compound, space group, system, measured, functional, remark, result
Ba3Cu2Sc2O5S2, #139, conduction electrons, -, r2SCAN + spin-orbit coupling, -, Seebeck coefficient at 900 K and a carrier concentration of 1e+18 cm⁻³ -548 uV/K; Seebeck coefficient at 900 K and a carrier concentration of 1e+19 cm⁻³ -351 uV/K; Seebeck coefficient at 900 K and a carrier concentration of 1e+20 cm⁻³ -163 uV/K
Ca3Cu2Zn2P4, #164, -, -, r2SCAN + spin-orbit coupling, "The undoped crystal's own electrons and holes change the coefficient by 10 μV/K or more up to 10¹⁸ per cm³ at 300 K, up to 10¹⁹ at 600 K and up to 10²⁰ at 900 K, and the second set's often at heavier doping and lower temperature too. Those values hang on the gap, and on giving electrons and holes the same relaxation time. r2SCAN usually makes a gap too narrow. HSE06 gives these bands a gap of 0.64 eV", ni(300 K) 8.1e+17 cm^-3; ni(600 K) 1.2e+19 cm^-3; ni(900 K) 4e+19 cm^-3
Rb3ZnH5, #140, -, -, DFT-r2SCAN, -, highest lattice vibrational frequency 1549 cm-1; ⟨ωph⟩ 486 cm-1; ΘD from the first moment of the phonon DOS 932 K; max. phononic bandgap width 687 cm-1; zero-point energy 90.3 meV per atom; mass-specific isochoric heat capacity at 298 K 0.460 kJ/(kg K)
CuFe2InSe4, I-42m, -, -, DFT-r2SCAN, -, average Cu vibrational frequency ωav 120 cm-1; average Fe vibrational frequency ωav 165 cm-1; average In vibrational frequency ωav 120 cm-1; average Se vibrational frequency ωav 152 cm-1
MgZnTe2, Pmn21, electrons, -, HSE06 + spin-orbit coupling, -, Seebeck coefficient at 900 K and a carrier concentration of 1e+18 cm⁻³ -526 uV/K; Seebeck coefficient at 900 K and a carrier concentration of 1e+19 cm⁻³ -338 uV/K; Seebeck coefficient at 900 K and a carrier concentration of 1e+20 cm⁻³ -190 uV/K; Seebeck coefficient at 900 K and a carrier concentration of 1e+21 cm⁻³ -101 uV/K
CdIn2S4, #227, -, "linear thermal expansion coefficient 8.4 10⁻⁶/K (spinel, 298 K)", DFT-r2SCAN, -, average linear thermal expansion coefficient at 100 K 4.5 ×10⁻⁶ K⁻¹; average linear thermal expansion coefficient at 200 K 7.6 ×10⁻⁶ K⁻¹; average linear thermal expansion coefficient at 300 K 8.5 ×10⁻⁶ K⁻¹; average linear thermal expansion coefficient at 400 K 8.9 ×10⁻⁶ K⁻¹; average linear thermal expansion coefficient at 500 K 9.1 ×10⁻⁶ K⁻¹; average linear thermal expansion coefficient at 700 K 9.3 ×10⁻⁶ K⁻¹
Ca2N2F, #15, valence-band holes, -, r2SCAN + spin-orbit coupling, "The undoped crystal's own electrons and holes change the coefficient by 10 μV/K or more up to 10²¹ per cm³ at 300 K, up to 10²¹ at 600 K and up to 10²¹ at 900 K, and the second set's often at heavier doping and lower temperature too. Those values, of which some even have their sign reversed, hang on the overlap, and on giving electrons and holes the same relaxation time. r2SCAN can close a real gap. HSE06 gives these bands no gap", Seebeck coefficient at 900 K and a carrier concentration of 1e+18 cm⁻³ -3 uV/K; Seebeck coefficient at 900 K and a carrier concentration of 1e+19 cm⁻³ -3 uV/K; Seebeck coefficient at 900 K and a carrier concentration of 1e+20 cm⁻³ -4 uV/K; Seebeck coefficient at 900 K and a carrier concentration of 1e+21 cm⁻³ -11 uV/K
LiGa(NH2)4, #4, -, -, r2SCAN+rVV10 and r2SCAN, -, main Raman peak position 3444 cm-1; percentage contribution of the strongest mode to the total integrated Raman intensity 16; Raman scattering efficiency S of the strongest mode 110 ×10⁻⁹ per cm per sr; total Raman scattering efficiency S 670 ×10⁻⁹ per cm per sr; mean ε∞ 2.68